Simulation summary

O-site vacancy in amorphous quaternary In–Ga–Zn–O, In:Ga:Zn = 3:1:1, 168-atom cell, configuration 4 by DD-PBE0 (remark: a learned potential made the glass; not checked against measurements) → +2/0 transition level depth below the conduction band edge, from the global-minimum site of each charge state 0.04 eV
S⁻ formation from gas-phase AsS by electron attachment with loss of atomic As by CCSD(T)//ωB97X-D3(BJ) (remark: not checked against measurements) → thermochemical threshold at 0 K 1.80 eV
WSe2 (2H polytype, P63/mmc) containing 6.7×10²⁰ N atoms per cm³ on 2.08% of its Se lattice sites, ordered uncharged dopants in a bulk layered crystal, r2SCAN+rVV10-optimized lattice of the undoped material, spin-orbit effects ignored by LAK on r2SCAN+rVV10 geometries (remark: not checked against measurements; its carriers are neither clearly free nor bound) → doping-induced conduction band edge shift (aligned at the host cores) 0.070 eV, spectral weight retained by the conduction band edge 93 %, N character at the bottom of the conduction band 0.2 %, CBM spin splitting (minority − majority) 0.020 eV
clean (111) surface of copper, reaction Ru(tmm)(CO)3 → Ru(tmm)(CO)2* + CO* (Ru(tmm)(CO)3 = tricarbonyl(trimethylenemethane)ruthenium) at a full inhibitor layer of hexanethiol (bound by HexSH → C6H13S* + ½ H2; 6.1 per nm²), less one molecule per cell,, surface cell area 1.48 nm² by r2SCAN+rVV10 (remark: not checked against measurements; the inhibitors move aside, over an unknown barrier) → ΔE, separated reactants → adsorbed products 1.96 eV
Ga-Zn-O in the amorphous phase (Ga:Zn at. ratio 1:2), O atom (bonded to 1 Ga and 3 Zn; to 1 Ga and 2 Zn without the defect; 2.95 Å from the defect) at an O vacancy (charge +2; the missing O was bonded to 2 Ga and 2 Zn; nearest metals Ga at 2.1 Å, Zn at 2.4 Å, Zn at 2.8 Å, Ga at 3.0 Å and Zn at 3.4 Å) by r²SCAN (remark: not checked against measurements; a learned potential made the glass; includes a lasting rearrangement of the glass; without the cell's charged background, about 0.2 eV higher per unit of positive charge; with the core hole its sign may differ) → initial-state ΔBE(O 1s) vs. the O mean in the defect-free film 0.14 eV, initial-state O 1s core-level binding energy shift relative to the same atom in the defect-free structure 0.82 eV
amorphous InGaZnO4 (cooled at 270 K/ps), O atom (bonded to 1 In, 1 Ga and 1 Zn; 3.00 Å from the defect) at interstitial H (charge +1; as a hydroxyl; nearest metals In at 2.5 Å, Zn at 2.5 Å, Zn at 2.7 Å, Zn at 2.7 Å and In at 2.7 Å) by LAK on r2SCAN geometries (remark: such values missed their lab check; a learned potential made the glass) → ¹⁷O QCC (C_Q) 4.66 MHz
monoclinic (P21/c) ZrO2 with Tm on 18.8% of the cation sites and compensating vacancies on 4.69% of the O sites, stress-free, one quasi-random Zr26Tm6O61 cell by r2SCAN+rVV10 (remark: not checked against measurements; the monoclinic phase is strongly distorted) → shortest pseudocubic lattice parameter 5.192 Å, intermediate pseudocubic lattice parameter 5.193 Å, largest pseudocubic lattice parameter 5.327 Å
monoclinic zirconium(IV) oxide, F(O)-Si(Zr) pair, C1-symmetric defect at the 4-fold O site, q = -1 by HSE06 at r2SCAN's lattice → ⟨d(Si–O)⟩ over 3 O neighbors of the defect Si 1.769 Å, ⟨d(F–Zr)⟩ over 2 Zr neighbors of the defect F 2.191 Å
clean Si(001)-(2×1) surface, reaction SiH3CH3(g) → SiH2CH3* + H* (dissociative adsorption; SiH2CH3 goes to the P atom and H to the Si atom) at the two atoms of one dimer (bare Si and bare P), 2.36 nm² supercell by transition-state theory on HSE06-D3(BJ)//r2SCAN+rVV10 (remark: r2SCAN+rVV10 missed its lab check on barriers; its electronic state is in doubt) → log10 of the surface reaction rate constant in s⁻¹, starting from the adsorbed state, at 800 °C 10.8
ferroelectric Pca2_1 Hf0.5Zr0.5O2(001) film sandwiched between Ta-terminated TaC(111) electrodes under short-circuit conditions, 8 cation planes thick, ordered alloy, rock-salt TaC strained to fit the film, abrupt single-domain model, polarization counted from cubic fluorite, planes counted from the interface that the polarization points away from by r2SCAN+rVV10 (remark: not checked against measurements) → cation–anion polar displacement along the film normal in cation plane 2 0.30 Å, cation–anion polar displacement along the film normal in cation plane 3 0.31 Å, cation–anion polar displacement along the film normal in cation plane 4 0.32 Å, cation–anion polar displacement along the film normal in cation plane 5 0.32 Å, cation–anion polar displacement along the film normal in cation plane 6 0.33 Å, cation–anion polar displacement along the film normal in cation plane 7 0.32 Å
Si(100)(2×1)-F, one F atop each dimer atom, etch step (*Si)2(*SiF)SiF + H(g) → (*Si)2SiHF + *SiF• (H• breaking the Si-Si dimer bond), 1.18 nm² supercell by ωB97M-V//r2SCAN+rVV10 with a CCSD(T) cluster correction (remark: not checked against measurements) → energy of the product relative to the separated reactants -1.37 eV
pristine iridium (111) substrate, C atom (bonded to H and 2 C, and to Ir of the surface) of intact adsorbed hexafluoroacetylacetone (enol), coverage 0.98 × 10¹⁴ cm⁻² by PBEsol ΔSCF on r2SCAN+rVV10 geometries (remark: its lab check passed, but had no case like this) → C 1s core-level binding energy (CLBE, Fermi-level reference, aligned to one measured peak) 284.49 eV